DFT results

Crystal & Symmetry & Case & Theory & Remark & Result \\
\hline
Hf$_{2}$CSe MAX phase & - & - & HSE06 & - & calculated electronic band gap 0.0 eV \\
rock-salt PbSe & Fm-3m, #225 & Ta$_\text{Pb}$ defect, 1 out of 16 & PBEsol+SOC & doubtful & total spin magnetic moment of the cell 0.936 Bohr magnetons \\
monoclinic CuAg$_{3}$Pd$_{4}$ & C2/m, #12 & Ni$_\text{Pd}$ defect, 1 out of 16 & SevenNet-0 (machine-learned potential) & - & substitutional energy 0.6 eV \\
tetragonal Al$_{4}$Ga$_{3}$AgSr$_{2}$ & P-4m2, #115 & - & LDA & doubtful & density of states within about 0.4 eV of the Fermi energy 0.270 states/eV per atom \\
tetragonal In$_{5}$Ti$_{2}$Zr & I4/mmm, #139 & - & PBEsol & - & density of states within about 0.2 eV of the Fermi energy 0.533 states/eV per atom; isotropic shear modulus μ (Hill approximation) 57.26 GPa; polycrystalline Young's modulus (Hill) 143.6 GPa; elastic tensor component C$_{11}$ 157.1 GPa; elastic tensor component C$_{12}$ 74.72 GPa; elastic tensor component C$_{13}$ 62.93 GPa \\
monoclinic Mo$_{4}$S$_{5}$Se$_{2}$Te & Pm, #6 & 2D slab, 1-layer slab & HISS & doubtful & electron affinity (EA) 3.7 eV \\
monoclinic Hf$_{3}$Se$_{4}$ & C2/m, #12 & - & SCAN+rVV10 & - & density of states within about 0.2 eV of the Fermi energy 0.453 states/eV per atom \\
rhombohedral VZr$_{3}$S$_{8}$ & R-3m, #166 & 2D slab, 1-layer slab & HSE06+D3(BJ) & - & magnetic moment per atom 0.1 μB per atom \\
monoclinic Zn$_{4}$Cd$_{3}$O$_{7}$ & Cm, #8 & Mn$_\text{Zn}$ defect (site 3 of 4), 1 out of 12 & LDA & - & calculated energy of the lowest unoccupied state relative to the highest occupied state 0.000 eV \\
orthorhombic MnMg$_{2}$Se$_{3}$(100) slab & Imm2, #44 & t$_{film}$ = 6.3 Å & r2SCAN & not the ground state & magnetic moment per atom 0.8 μB per atom \\
tetragonal Au$_{3}$TiMg$_{2}$(101) slab & P4/mmm, #123 & t$_{film}$ = 9.1 Å & PBEsol & - & density of states within about 0.2 eV of the Fermi energy 0.641 states/eV per atom; largest local spin magnetic moment μ$_{spin}$ 0.027 Bohr magnetons \\
trigonal SnHf$_{4}$Se$_{8}$Te$_{2}$ & P3m1, #156 & As$_\text{Te}$ defect (site 1 of 2), 1 out of 6 & r²SCAN+D3(BJ) & - & lattice constant a 3.790 Å; lattice constant c 31.66 Å; mean dopant–neighbour distance over the 3 closest atoms 2.658 Å; per-atom volume change ΔV/V$_{0}$ -1.045 % \\
orthorhombic GeO$_{2}$(010) slab & Pna2$_{1}$, #33 & t$_{film}$ = 7.2 Å & r²SCAN+rVV10 & - & ionization potential (IP) 8.1 eV \\
orthorhombic Nb$_{3}$TaC$_{2}$ & Pmn2$_{1}$, #31 & neutral Nb$_\text{Ta}$ defect, 24-atom supercell, elemental reference states & LDA & doubtful: it includes the strain energy of another functional's geometry & ΔE$_{f}$ 0.2 eV \\
monoclinic SnSrS$_{2}$(010) slab & P2$_{1}$/m, #11 & t$_{film}$ = 8.3 Å & r2SCAN & - & ionization potential (IP) 4.6 eV \\
triclinic Ga$_{3}$In$_{3}$P$_{4}$Sb$_{2}$ & P1, #1 & - & r²SCAN+D3(BJ)-ATM+SOC & - & density of states within about 0.4 eV of the Fermi energy 0.042 states/eV per atom \\
hexagonal Sc$_{8}$Se & P-62m, #189 & - & r2SCAN & - & density of states within about 0.4 eV of the Fermi energy 1.042 states/eV per atom \\
monoclinic Zn$_{8}$SSe$_{4}$Te$_{3}$ & Pm, #6 & neutral V$_\text{Te}$ defect (site 2 of 3), 32 atoms per supercell & HSE06 & - & calculated largest gap near E$_{F}$ 1.500 eV; calculated energy of the lowest unoccupied state relative to the highest occupied state 1.500 eV \\
cubic BiAuPdPt & F-43m, #216 & Mg$_\text{Bi}$ defect, 1 out of 8 & HSE06 & - & density of states within about 0.4 eV of the Fermi energy 0.288 states/eV per atom \\
tetragonal Sn$_{2}$AgPdLa & P4/nmm, #129 & - & MACE-MPA-0 (machine-learned potential) & without LO-TO splitting & highest optical phonon frequency at Γ 185 1/cm \\
trigonal Ga$_{6}$RhY$_{2}$ & P-3, #147 & - & PBEsol & - & density of states within about 0.4 eV of the Fermi energy 0.546 states/eV per atom \\
Co$_{2}$IrW & - & (010)-oriented film, film thickness ca. 9 Å, Miller–Bravais indices {10-10} in the hexagonal parent, Ru substitution at the outermost Ir positions & HSE06 & doubtful & vacuum work function 4.9 eV \\
tetragonal AlMn$_{2}$Si & P4/mmm, #123 & Sb$_\text{Si}$ defect, 1 out of 8 & PBEsol & - & substitutional energy 2.5 eV \\
orthorhombic ZnCd$_{5}$S$_{4}$Se$_{2}$ & Pmm2, #25 & - & HSE06 & - & calculated electronic band gap 1.9 eV \\